When an ordered monolayer of the amine C10H6F17N (R-NH2 → RNH2*, R = 1H,1H,2H,2H-perfluorodecyl) on clean NiAl(110) surface (3.46 molecules per nm², 2 per cell) is calculated with rev-vdW-DF2 (remark: this kind of calculation missed its lab check), the ML thickness (top atom of uncoated substrate to top atom of film, leaving out H) is 13.8 Å. When an ordered monolayer of the silanetriol C10H7F17O3Si (O-H* + R-Si(OH)3 → O-Si(OH)2R* + H2O, R = 1H,1H,2H,2H-perfluorodecyl) on hydroxylated rutile SnO2(110), with 4.7 terminal OH and 4.7 bridging OH per nm² (2.33 molecules per nm², 1 per cell) is calculated with rev-vdW-DF2 (remark: this kind of calculation missed its lab check; sensitive to the slab's thickness; the silanes aren't cross-linked), the ML thickness (top atom of uncoated substrate to top atom of film, leaving out H) is 10.2 Å.